Simulation summary

1. CsHf12Sb4Te4 [Cmmm]: r2SCAN+rVV10 net magnetic moment 0.00 μB per atom
2. Rh2PtSnBi2 [P6_3/mmc]: r2SCAN+rVV10 net magnetic moment 0.00 μB per atom
3. GdAgMg14Se16 [Fmm2]: r2SCAN (remark: the magnetic order is undecided) net magnetic moment 0.03 μB per atom
4. Sc2Mo2AlC2Cl [P6_3/mmc]: PBEsol net magnetic moment 0.00 μB per atom